Calculated properties

With DFT (r2SCAN), we obtain for Cu2Co2TeO6 in C2/m an average distance from the Cu site to its 2 nearest neighbors of 1.840 Å.

With DFT (r2SCAN), we obtain for CuBi2S4 in C2/m an average distance from the Cu site to its 2 nearest neighbors of 2.262 Å.